First-principles data

| Formula | Symmetry | Functional | Remark | Result |
|---|---|---|---|---|
| NiAl (110) on top of orthorhombic perovskite-type LaScO3 (010) | - | r²SCAN+rVV10 | - | equilibrium interface separation d_eq 1.96 Å |
| BaRh2Si9 | C2/c, monoclinic | r²SCAN + spin-orbit coupling | The undoped crystal's own electrons and holes change the coefficient by 10 μV/K or more up to 10¹⁹ per cm³ at 300 K, up to 10²⁰ at 600 K and up to 10²⁰ at 900 K, and the second set's often at heavier doping and lower temperature too. Those values hang on the gap, and on giving electrons and holes the same relaxation time. HSE06 gives these bands a gap of 0.33 eV | thermopower of the undoped material at 600 K assuming DOS-proportional scattering 4 uV/K |